Computed values

At the r2SCAN meta-GGA level, YMn4Fe8 (Fmm2) shows a calculated Eg of 0.00 eV.
According to r²SCAN+rVV10, Ra₂BaCl₆ (P3̄m1) has a calculated Eg of 5.76 eV.